Simulation summary

Calculations on Eu₂AuGe (europium gold germanide) (Fm3̄m, No. 225) with PBEsol yield a net spin moment of 3.35 Bohr magnetons per atom.

With r2SCAN+rVV10, we obtain for HfVSi (hafnium vanadium silicide) (P6̄2m, No. 189) a net spin moment of 0.40 Bohr magnetons per atom.

With r²SCAN, we obtain for the Ti-Mn-Co-Sn compound TiMnCo₄Sn₂ (P4/nmm, No. 129) a net spin moment of 0.88 Bohr magnetons per atom.

With r2SCAN+rVV10, we obtain for Mn₈Te₃Se₅ (Cm, No. 8) (on the lattice of Zn8Te3Se5) a net spin moment of 2.44 Bohr magnetons per atom.